Calculated properties

otherwise H-terminated Si(110), band of the scissor of SiH2 bonded to Cl and Ge (one mode per cell) at the reacting site after the step SiH2Cl2(g) → SiH2Cl* + Cl* (at two bonded surface atoms (bare Ge and bare Ge)), slab model with a cell area of 1.3 nm² / rev-vdW-DF2 (remark: not checked against measurements; the product may have lower forms) / infrared intensity (per cell, field normal to the surface): 4.3 km/mol
SiO2 (amorphous, surface OH: 4.1 nm⁻²), band of the umbrella of CH3 bonded to C (mixed with the wag of CH2 bonded to C and N; 4 modes per cell) at the reacting site before the step O-H* + O-Hf(NEtMe)3* → (O)2Hf(NEtMe)2* + HNEtMe (earlier: Hf(NEtMe)4 binds at O-H and loses NEtMe as HNEtMe), slab model with a cell area of 1.5 nm² / PBEsol (remark: not checked against measurements; one small patch, and a learned potential made the glass) / infrared intensity (per cell, field normal to the surface): 23 km/mol